Formula; Space group; System; Method; d_min(S-Ta) [Å]; Distance from S to the nearest ideal Ta lattice site (vacant) [Å]
Ta; #136; S–vacancy complex, energetically preferred Ta site, 8 Ta in the coordination shell of S; DFT-r2SCAN; 2.56; 0.70